Compound; Symmetry; Method; Result
CaMoS₄; I4₁/a, #88; PBEsol; formation enthalpy -0.9 eV atom⁻¹
tungsten pentoxide; C2/c, #15; AM05; volume per atom 12 Å³/atom